Calculated properties

* ScPdAg (Fmm2): SevenNet-l3i5 (machine-learned potential) highest zone-centre vibration of the computed cell 218.1 cm⁻¹
* Mg2Zn3O5 (I-4m2), -2% biaxial strain in the (001) plane: rigid-ion Morse (force field) energy relative to the unstrained cell 2.405 meV/atom, mean in-plane stress, positive in tension -1.709 GPa
* Ni₃Au₃Ag₂ (Fmm2, No. 42): HSE06 hybrid DFT (remark: doubtful: the cell isn't fully relaxed) formation energy 0.07 eV per atom
* Li₂LaBiTe₄ (P2/m, No. 10): PET-MAD-S 1.6 (machine-learned potential) bulk modulus 33 GPa
* Fr₆S₂IBr (P6̄m2, No. 187): HSE06 hybrid DFT calculated band gap 2.29 eV
* InScO3 (R32): HSE06 hybrid DFT calculated band gap 4.51 eV
* MgAl₂Se₂S₂ (P2, No. 3): DFT-LDA mean electron effective mass 0.40 electron masses
* 15R-carborundum, uniaxial strain ∥ [112̄0]: -1.6%: DFT-LDA calculated smallest direct gap 3.141 eV [measured: unstrained SiC (3C, F-43m): smallest direct gap 6.0 eV (298 K)]